Computed values

monoclinic As₂O₈SrV (C2/m, monoclinic) | r²SCAN+U | distance to the next valence band of its spin 0.71 eV
rhombohedral CuGeNiSr (R3m, rhombohedral) | r2SCAN | interband ε2 (3 eV) 7.5 | interband ε2 (5 eV) 4.7
orthorhombic BaCoNd₂O₅ (Immm, orthorhombic) | r²SCAN+U | formation energy -3.02 eV per atom
La5Te6 (C2/m) | r²SCAN+rVV10 | bulk modulus 45 GPa
tetragonal FeTi₂W (P4/mmm, tetragonal) | r2SCAN | sizes of spin moments (with spin-orbit coupling, Ti) 0.47 μB | sizes of spin moments (with spin-orbit coupling, Fe) 2.02 μB
RbKS (Pnma) | r²SCAN+rVV10 | electrons per atom (filled shells, Rb 4p) 6.0 | band centre from the valence band top (filled shells, Rb 4p) -10.80 eV | electrons per atom (filled shells, K 3p) 6.0 | band centre from the valence band top (filled shells, K 3p) -13.16 eV | electrons per atom (filled shells, S 3p) 5.4 | band centre from the valence band top (filled shells, S 3p) -0.36 eV
tetragonal Al₂GaMg (P4/mmm, tetragonal) | r2SCAN | colour CIELAB (L*) 95 | colour CIELAB (a*) 0.00 | colour CIELAB (b*) 1 | colour CIELAB (C*) 1
Hf4Ru5In (P4/mmm) | r2SCAN | shear modulus 105 GPa | Young's modulus 268 GPa | Poisson ratio 0.28 | density 13.2 g/cm³ | hydrostatic bulk modulus 204 GPa | universal anisotropy index 0.18
monoclinic O₇P₂Yb₂ (C2/m, monoclinic) | r²SCAN shifted to the HSE06 gap | computed onset above band gap 0.21 eV | onset of direct absorption at 10 per μm 3.85 eV | direct absorption at 589 nm 0.00 per μm | efficiency of an ideal solar cell 0.5 μm thick by direct absorption 12.0 %
rhombohedral CuGa₄Pd₃ (R3, rhombohedral) | r2SCAN | elastic constant (C11) 220 GPa | elastic constant (C12) 113 GPa | elastic constant (C13) 97.2 GPa | elastic constant (C33) 222 GPa | elastic constant (C44) 57.8 GPa | elastic constant (C14) 10.8 GPa
hexagonal BiSr (P6₃/mmc, hexagonal) | r²SCAN+rVV10 | states at the Fermi level per eV per atom of its element (Sr 4d) 0.13 | states at the Fermi level per eV per atom of its element (Bi 6s) 0.015 | states at the Fermi level per eV per atom of its element (Bi 6p) 0.40
tetragonal LaNiPdSn₂ (P4/nmm, tetragonal) | r2SCAN | mean Bader charge (La) 1.55 e | mean Bader charge (Ni) -0.67 e | mean Bader charge (Pd) -0.78 e | mean Bader charge (Sn) -0.05 e
YNiSb (P63/mmc) | r2SCAN | field gradient Vzz (Sb) 0.97 ×10²¹ V/m² | field gradient's asymmetry (Sb) 0.00 | quadrupole coupling size (Sb) 12.7 MHz | highest NQR line (Sb) 3.81 MHz
tetragonal BiIn₂La (P4/mmm, tetragonal) | r²SCAN+rVV10 | absorption of a small sphere in water (400 to 700 nm) 17 μm²/μm³ | absorption of a small sphere in water (700 to 1350 nm) 3.2 μm²/μm³
CaLaCuTe3 (Cmcm) | r²SCAN+rVV10 | electron mass (along a) 0.37 m_e | electron mass (along c) 1.1 m_e | electron mass (along b) 1.4 m_e
rhombohedral NiSn₂Sr (R3̄m, rhombohedral) | r2SCAN | electrons per atom (filled shells, Ni 3d) 9.0 | band centre from the Fermi level (filled shells, Ni 3d) -1.61 eV | electrons per atom (filled shells, Sn 5s) 1.5 | band centre from the Fermi level (filled shells, Sn 5s) -7.40 eV | electrons per atom (filled shells, Sn 5p) 3.1 | band centre from the Fermi level (filled shells, Sn 5p) -2.71 eV
tetragonal Au₄Ba₂Bi₃Sn (P4̄m2, tetragonal) | r²SCAN+rVV10 | interband ε2 (3 eV) 13 | interband ε2 (5 eV) 7.0
orthorhombic Ba₂SnZn₂ (Cmmm, orthorhombic) | r2SCAN | mean Bader basin volume (Ba) 28.8 Å³ | mean Bader basin volume (Zn) 27.2 Å³ | mean Bader basin volume (Sn) 43.8 Å³
monoclinic Br₁₂GePb₅ (C2/m, monoclinic) | r²SCAN+rVV10 | electrons per atom (filled shells, Br 4p) 5.4 | band centre from the valence band top (filled shells, Br 4p) -1.94 eV
rhombohedral F₆RhSr (R3̄, rhombohedral) | r2SCAN | gap slope with pressure -9.1 meV/GPa | computed gap slope with log volume 0.47 eV | computed least direct gap slope with log volume -0.44 eV | log moment slope with log volume 0.04 | hydrostatic bulk modulus 51.3 GPa
NaLiMnTe2 (P3m1) | r²SCAN+rVV10 | distance to the next valence band of its spin 0.10 eV
KScSnF6 (P3) | r²SCAN shifted to the HSE06 gap | onset of direct absorption at 1 per μm 6.01 eV | computed onset above band gap 0.23 eV | onset of direct absorption at 10 per μm 6.04 eV | direct absorption at 589 nm 0.00 per μm | efficiency of an ideal solar cell 0.5 μm thick by direct absorption 0.0 %
SrLaNiTaO6 (Cm) | r²SCAN+U | magnetic moment 0.04 μB per atom
AgZnAsO4 (I-4) | r²SCAN shifted to the HSE06 gap | refractive index at long wavelengths 1.80 | electronic permittivity 3.23 | refractive index at 589 nm 1.83 | birefringence at long wavelengths 0.033 | birefringence at 589 nm 0.038 | Abbe number 29